Computed values

Mo$_{3}$Si (trimolybdenum silicide) (Pm$\bar{3}$n, #223), V_Si–He complex by RPBE on rescaled r²SCAN geometries (remark: not checked against measurements) -> log₁₀ c$_{v}$ for 50% He trapping at 100 °C (c$_{v}$ in vacancies per host atom) -45.2, log₁₀ c$_{v}$ for 50% He trapping at 400 °C (c$_{v}$ in vacancies per host atom) -25.6, log₁₀ c$_{v}$ for 50% He trapping at 800 °C (c$_{v}$ in vacancies per host atom) -16.4
Ta$_{2}$N (tantalum heminitride) (P$\bar{3}$1m, #162), V_Ta–He complex by r²SCAN+rVV10 on rescaled r²SCAN geometries (remark: not checked against measurements) -> log₁₀ c$_{v}$ for 50% He trapping at 100 °C (c$_{v}$ in vacancies per host atom) -50.8, log₁₀ c$_{v}$ for 50% He trapping at 400 °C (c$_{v}$ in vacancies per host atom) -28.2, log₁₀ c$_{v}$ for 50% He trapping at 800 °C (c$_{v}$ in vacancies per host atom) -17.7